{"compound": "isolated system of one neutral silicon atom and one neutral lead atom", "system": "lowest electronic state found, relative to the separate atoms", "method": "scalar-relativistic ωB97M-V", "remark": "not checked against measurements; lacks spin-orbit coupling, which matters here", "interaction energy (1 Å apart) [eV]": 138.2, "interaction energy (1.1 Å apart) [eV]": 88.58, "interaction energy (1.2 Å apart) [eV]": 57.65, "interaction energy (1.3 Å apart) [eV]": 37.74, "interaction energy (1.4 Å apart) [eV]": 24.57, "interaction energy (1.5 Å apart) [eV]": 15.69}
{"compound": "isolated system of one neutral beryllium atom and one neutral chlorine atom", "system": "lowest electronic state found, relative to the separate atoms", "method": "scalar-relativistic r2SCAN", "remark": "not checked against measurements", "interaction energy (0.07 Å apart) [eV]": 8842.0, "interaction energy (0.1 Å apart) [eV]": 5259.9, "interaction energy (0.125 Å apart) [eV]": 3707.7, "interaction energy (0.15 Å apart) [eV]": 2751.6, "interaction energy (0.2 Å apart) [eV]": 1684.4, "interaction energy (0.25 Å apart) [eV]": 1118.0}
{"compound": "isolated system of one neutral cesium atom and one neutral rhenium atom", "system": "lowest electronic state found, relative to the separate atoms", "method": "scalar-relativistic LDA", "remark": "not checked against measurements", "interaction energy (0.9 Å apart) [eV]": 503.5, "interaction energy (1 Å apart) [eV]": 319.4, "interaction energy (1.1 Å apart) [eV]": 205.5}
{"compound": "isolated system of one neutral aluminum atom and one neutral barium atom", "system": "lowest electronic state found, relative to the separate atoms", "method": "scalar-relativistic PBE0", "remark": "not checked against measurements", "interaction energy (1.2 Å apart) [eV]": 71.64, "interaction energy (1.3 Å apart) [eV]": 50.95, "interaction energy (1.4 Å apart) [eV]": 35.80, "interaction energy (1.5 Å apart) [eV]": 25.01, "interaction energy (1.6 Å apart) [eV]": 17.42, "interaction energy (1.8 Å apart) [eV]": 8.405}
{"compound": "isolated system of one neutral calcium atom and one neutral palladium atom", "system": "lowest electronic state found, relative to the separate atoms", "method": "scalar-relativistic ωB97M-V", "remark": "not checked against measurements", "interaction energy (1.2 Å apart) [eV]": 45.84, "interaction energy (1.3 Å apart) [eV]": 28.59, "interaction energy (1.4 Å apart) [eV]": 17.47, "interaction energy (1.5 Å apart) [eV]": 10.36, "interaction energy (1.6 Å apart) [eV]": 5.844, "interaction energy (1.8 Å apart) [eV]": 1.179}
{"compound": "isolated system of one neutral lithium atom and one neutral zirconium atom", "system": "lowest electronic state found, relative to the separate atoms", "method": "scalar-relativistic MP2", "remark": "not checked against measurements", "interaction energy (2.4 Å apart) [eV]": -0.184}
{"compound": "Au–Au pair (neutral atoms, isolated)", "system": "lowest electronic state found, relative to the separate atoms", "method": "scalar-relativistic MP2", "remark": "not checked against measurements", "interaction energy (2.4 Å apart) [eV]": -2.460}
{"compound": "isolated system of one neutral cobalt atom and one neutral gold atom", "system": "lowest electronic state found, relative to the separate atoms", "method": "scalar-relativistic PBE0", "remark": "not checked against measurements", "interaction energy (0.8 Å apart) [eV]": 435.5, "interaction energy (0.9 Å apart) [eV]": 260.6, "interaction energy (1 Å apart) [eV]": 161.0, "interaction energy (1.1 Å apart) [eV]": 101.6, "interaction energy (1.2 Å apart) [eV]": 64.66, "interaction energy (1.3 Å apart) [eV]": 41.31}
{"compound": "an isolated pair of neutral Ne and Ti atoms", "system": "lowest electronic state found, relative to the separate atoms", "method": "scalar-relativistic ωB97M-V", "remark": "not checked against measurements", "interaction energy (0.9 Å apart) [eV]": 69.12, "interaction energy (1 Å apart) [eV]": 46.48, "interaction energy (1.1 Å apart) [eV]": 30.83, "interaction energy (1.2 Å apart) [eV]": 20.09, "interaction energy (1.3 Å apart) [eV]": 12.98, "interaction energy (1.4 Å apart) [eV]": 8.399}
{"compound": "Mn–Mn pair (neutral atoms, isolated)", "system": "lowest electronic state found, relative to the separate atoms", "method": "scalar-relativistic LDA", "remark": "not checked against measurements", "interaction energy (0.2 Å apart) [eV]": 11433.2, "interaction energy (0.25 Å apart) [eV]": 6935.7, "interaction energy (0.3 Å apart) [eV]": 4434.4, "interaction energy (0.35 Å apart) [eV]": 2989.2, "interaction energy (0.4 Å apart) [eV]": 2110.9, "interaction energy (0.45 Å apart) [eV]": 1527.5}
{"compound": "an isolated pair of neutral Sr and La atoms", "system": "lowest electronic state found, relative to the separate atoms", "method": "scalar-relativistic LDA", "remark": "not checked against measurements", "interaction energy (0.8 Å apart) [eV]": 608.2, "interaction energy (0.9 Å apart) [eV]": 390.5, "interaction energy (1 Å apart) [eV]": 260.9, "interaction energy (1.1 Å apart) [eV]": 177.9, "interaction energy (1.2 Å apart) [eV]": 122.1, "interaction energy (1.3 Å apart) [eV]": 84.48}
{"compound": "isolated system of one neutral hydrogen atom and one neutral boron atom", "system": "lowest electronic state found, relative to the separate atoms", "method": "scalar-relativistic LDA", "remark": "not checked against measurements", "interaction energy (0.6 Å apart) [eV]": 10.90, "interaction energy (0.7 Å apart) [eV]": 4.279, "interaction energy (0.8 Å apart) [eV]": 0.424, "interaction energy (0.9 Å apart) [eV]": -1.791, "interaction energy (1 Å apart) [eV]": -3.013}
{"compound": "isolated system of one neutral iodine atom and one neutral mercury atom", "system": "lowest electronic state found, relative to the separate atoms", "method": "scalar-relativistic PBE0", "remark": "not checked against measurements", "interaction energy (1.5 Å apart) [eV]": 42.09, "interaction energy (1.6 Å apart) [eV]": 27.73, "interaction energy (1.8 Å apart) [eV]": 11.67, "interaction energy (2 Å apart) [eV]": 4.374, "interaction energy (2.2 Å apart) [eV]": 1.131, "interaction energy (2.4 Å apart) [eV]": -0.206}
{"compound": "isolated system of one neutral vanadium atom and one neutral platinum atom", "system": "lowest electronic state found, relative to the separate atoms", "method": "scalar-relativistic PBE0", "remark": "not checked against measurements", "interaction energy (0.7 Å apart) [eV]": 706.7, "interaction energy (0.8 Å apart) [eV]": 403.5, "interaction energy (0.9 Å apart) [eV]": 237.4}
{"compound": "isolated system of one neutral yttrium atom and one neutral lanthanum atom", "system": "lowest electronic state found, relative to the separate atoms", "method": "scalar-relativistic Hartree-Fock", "remark": "not checked against measurements", "interaction energy (2.4 Å apart) [eV]": 1.284}
{"compound": "isolated system of one neutral nickel atom and one neutral bismuth atom", "system": "lowest electronic state found, relative to the separate atoms", "method": "scalar-relativistic PBE0", "remark": "not checked against measurements", "interaction energy (0.35 Å apart) [eV]": 8179.5, "interaction energy (0.4 Å apart) [eV]": 5613.9, "interaction energy (0.45 Å apart) [eV]": 3978.2, "interaction energy (0.5 Å apart) [eV]": 2864.2, "interaction energy (0.6 Å apart) [eV]": 1515.9, "interaction energy (0.7 Å apart) [eV]": 848.1}
{"compound": "isolated system of one neutral silicon atom and one neutral phosphorus atom", "system": "lowest electronic state found, relative to the separate atoms", "method": "scalar-relativistic r2SCAN", "remark": "not checked against measurements", "interaction energy (0.4 Å apart) [eV]": 1031.2, "interaction energy (0.45 Å apart) [eV]": 779.1, "interaction energy (0.5 Å apart) [eV]": 573.8, "interaction energy (0.6 Å apart) [eV]": 324.8, "interaction energy (0.7 Å apart) [eV]": 196.3, "interaction energy (0.8 Å apart) [eV]": 125.4}
{"compound": "an isolated pair of neutral As and Pd atoms", "system": "lowest electronic state found, relative to the separate atoms", "method": "scalar-relativistic MP2", "remark": "not checked against measurements", "interaction energy (0.45 Å apart) [eV]": 3165.7, "interaction energy (0.5 Å apart) [eV]": 2249.4, "interaction energy (0.6 Å apart) [eV]": 1205.2, "interaction energy (0.7 Å apart) [eV]": 704.5, "interaction energy (0.8 Å apart) [eV]": 433.7, "interaction energy (0.9 Å apart) [eV]": 272.3}
{"compound": "isolated system of one neutral carbon atom and one neutral bromine atom", "system": "lowest electronic state found, relative to the separate atoms", "method": "scalar-relativistic PBE0", "remark": "not checked against measurements", "interaction energy (1.5 Å apart) [eV]": -1.896, "interaction energy (1.6 Å apart) [eV]": -3.031}
{"compound": "isolated system of one neutral vanadium atom and one neutral palladium atom", "system": "lowest electronic state found, relative to the separate atoms", "method": "scalar-relativistic MP2", "remark": "not checked against measurements", "interaction energy (0.7 Å apart) [eV]": 545.7, "interaction energy (0.8 Å apart) [eV]": 311.3, "interaction energy (0.9 Å apart) [eV]": 184.5, "interaction energy (1 Å apart) [eV]": 111.9, "interaction energy (1.1 Å apart) [eV]": 67.69, "interaction energy (1.2 Å apart) [eV]": 40.01}
{"compound": "isolated system of one neutral aluminum atom and one neutral gallium atom", "system": "lowest electronic state found, relative to the separate atoms", "method": "scalar-relativistic r2SCAN", "remark": "not checked against measurements", "interaction energy (1.8 Å apart) [eV]": 1.244, "interaction energy (2 Å apart) [eV]": -0.635, "interaction energy (2.2 Å apart) [eV]": -1.415}
{"compound": "isolated system of one neutral magnesium atom and one neutral thallium atom", "system": "lowest electronic state found, relative to the separate atoms", "method": "scalar-relativistic r2SCAN", "remark": "not checked against measurements", "interaction energy (0.25 Å apart) [eV]": 9197.2, "interaction energy (0.3 Å apart) [eV]": 5909.2, "interaction energy (0.35 Å apart) [eV]": 3991.8, "interaction energy (0.4 Å apart) [eV]": 2796.2, "interaction energy (0.45 Å apart) [eV]": 2003.3, "interaction energy (0.5 Å apart) [eV]": 1458.3}
{"compound": "isolated system of one neutral lithium atom and one neutral rhodium atom", "system": "lowest electronic state found, relative to the separate atoms", "method": "scalar-relativistic LDA", "remark": "not checked against measurements", "interaction energy (0.8 Å apart) [eV]": 56.71, "interaction energy (0.9 Å apart) [eV]": 33.14, "interaction energy (1 Å apart) [eV]": 18.89, "interaction energy (1.1 Å apart) [eV]": 10.39, "interaction energy (1.2 Å apart) [eV]": 5.403, "interaction energy (1.3 Å apart) [eV]": 2.513}
{"compound": "isolated system of one neutral sodium atom and one neutral cobalt atom", "system": "lowest electronic state found, relative to the separate atoms", "method": "scalar-relativistic CCSD(T)", "remark": "not checked against measurements", "interaction energy (0.5 Å apart) [eV]": 580.7, "interaction energy (0.6 Å apart) [eV]": 329.1, "interaction energy (0.7 Å apart) [eV]": 200.9, "interaction energy (0.8 Å apart) [eV]": 126.7, "interaction energy (0.9 Å apart) [eV]": 79.03, "interaction energy (1 Å apart) [eV]": 48.68}
{"compound": "isolated system of one neutral aluminum atom and one neutral platinum atom", "system": "lowest electronic state found, relative to the separate atoms", "method": "scalar-relativistic CCSD(T)", "remark": "not checked against measurements; lacks spin-orbit coupling, which matters here", "interaction energy (0.9 Å apart) [eV]": 186.2, "interaction energy (1 Å apart) [eV]": 117.8, "interaction energy (1.1 Å apart) [eV]": 73.08, "interaction energy (1.2 Å apart) [eV]": 44.98, "interaction energy (1.3 Å apart) [eV]": 27.10, "interaction energy (1.4 Å apart) [eV]": 15.59}
{"compound": "isolated system of one neutral oxygen atom and one neutral zinc atom", "system": "lowest electronic state found, relative to the separate atoms", "method": "scalar-relativistic r2SCAN", "remark": "not checked against measurements", "interaction energy (1.5 Å apart) [eV]": -0.990, "interaction energy (1.6 Å apart) [eV]": -1.528}
{"compound": "isolated system of one neutral helium atom and one neutral oxygen atom", "system": "lowest electronic state found, relative to the separate atoms", "method": "scalar-relativistic r2SCAN", "remark": "not checked against measurements", "interaction energy (0.25 Å apart) [eV]": 274.7, "interaction energy (0.3 Å apart) [eV]": 178.2, "interaction energy (0.35 Å apart) [eV]": 117.8, "interaction energy (0.4 Å apart) [eV]": 78.89, "interaction energy (0.45 Å apart) [eV]": 53.37, "interaction energy (0.5 Å apart) [eV]": 36.42}
{"compound": "isolated system of one neutral rubidium atom and one neutral tin atom", "system": "lowest electronic state found, relative to the separate atoms", "method": "scalar-relativistic LDA", "remark": "not checked against measurements", "interaction energy (2.2 Å apart) [eV]": 2.203, "interaction energy (2.4 Å apart) [eV]": 0.561, "interaction energy (2.6 Å apart) [eV]": -0.551, "interaction energy (2.8 Å apart) [eV]": -1.161}
{"compound": "isolated system of one neutral bromine atom and one neutral rhenium atom", "system": "lowest electronic state found, relative to the separate atoms", "method": "scalar-relativistic CCSD(T)", "remark": "not checked against measurements; lacks spin-orbit coupling, which matters here; less sure, as one determinant describes the pair poorly", "interaction energy (2.2 Å apart) [eV]": -2.061}
{"compound": "an isolated pair of neutral Ni and Nb atoms", "system": "lowest electronic state found, relative to the separate atoms", "method": "scalar-relativistic ωB97M-V", "remark": "not checked against measurements", "interaction energy (1.2 Å apart) [eV]": 37.27, "interaction energy (1.3 Å apart) [eV]": 21.62, "interaction energy (1.4 Å apart) [eV]": 12.16, "interaction energy (1.5 Å apart) [eV]": 6.494, "interaction energy (1.6 Å apart) [eV]": 3.126, "interaction energy (1.8 Å apart) [eV]": -0.076}
{"compound": "an isolated pair of neutral N atoms", "system": "lowest electronic state found, relative to the separate atoms", "method": "scalar-relativistic r2SCAN", "remark": "not checked against measurements", "interaction energy (0.25 Å apart) [eV]": 760.9, "interaction energy (0.3 Å apart) [eV]": 519.4, "interaction energy (0.35 Å apart) [eV]": 374.2, "interaction energy (0.4 Å apart) [eV]": 273.9, "interaction energy (0.45 Å apart) [eV]": 197.1, "interaction energy (0.5 Å apart) [eV]": 138.5}
{"compound": "isolated system of one neutral nitrogen atom and one neutral titanium atom", "system": "lowest electronic state found, relative to the separate atoms", "method": "scalar-relativistic r2SCAN", "remark": "not checked against measurements; r2SCAN's free Ti atom has a configuration that isn't the lowest in CCSD(T)", "interaction energy (0.7 Å apart) [eV]": 114.4, "interaction energy (0.8 Å apart) [eV]": 61.67, "interaction energy (0.9 Å apart) [eV]": 32.42, "interaction energy (1 Å apart) [eV]": 16.01, "interaction energy (1.1 Å apart) [eV]": 6.570, "interaction energy (1.2 Å apart) [eV]": 0.965}